Calculated properties

BaY3Ru (P63/mmc), (10-10) surface, 20.2 Å film by DFT-r2SCAN → density of states within about 0.2 eV of the Fermi level 1.114 states/eV per atom
In$_{3}$GaAs$_{2}$Sb$_{2}$ (C2/m) by DFT-r2SCAN → density of states within about 0.2 eV of the Fermi level 0.425 states/eV per atom